Ba2HfO4 (I4/mmm)
functional: r2SCAN
barium 5p occupation number per atom: 5.9
centroid of the occupied Ba 5p PDOS (E_VBM = 0): -10.75 eV
hafnium 5d occupation number per atom: 1.8
centroid of the occupied Hf 5d PDOS (E_VBM = 0): -2.69 eV
oxygen 2p occupation number per atom: 5.2
centroid of the occupied O 2p PDOS (E_VBM = 0): -1.51 eV

Rb₆AlP₃ (P2₁/m, no. 11)
functional: r²SCAN+rVV10
rubidium 4p occupation number per atom: 6.0
centroid of the occupied Rb 4p PDOS (E_VBM = 0): -12.40 eV
aluminum 3p occupation number per atom: 2.0
phosphorus 3p occupation number per atom: 4.6
centroid of the occupied P 3p PDOS (E_VBM = 0): -1.08 eV

TlVO₂F₂ (P2₁/m, no. 11)
functional: r2SCAN
thallium 6s occupation number per atom: 1.8
centroid of the occupied Tl 6s PDOS (E_VBM = 0): -1.99 eV
thallium 6p occupation number per atom: 0.4
centroid of the occupied Tl 6p PDOS (E_VBM = 0): -3.28 eV
vanadium 3d occupation number per atom: 2.8
centroid of the occupied V 3d PDOS (E_VBM = 0): -3.68 eV

SmIrSb (Pnma, no. 62)
functional: r2SCAN
samarium 5d occupation number per atom: 2.2
occupied Sm 5d band centre relative to E_F: -2.63 eV
iridium 5d occupation number per atom: 8.2
occupied Ir 5d band centre relative to E_F: -2.57 eV
antimony 5s occupation number per atom: 1.5
occupied Sb 5s band centre relative to E_F: -10.36 eV